Calculated properties

Calculations on single Pt atom on freestanding 1H-WSe₂ monolayer with two adjacent Se vacancies in the top Se layer (where it lands from above) with r2SCAN+rVV10 yield a QTAIM charge of Pt of -0.57 e, a site-projected moment of Pt (Hirshfeld scheme) of 0.00 μB, a total magnetic moment of 0 μB and a minimum Pt–W distance of 2.57 Å.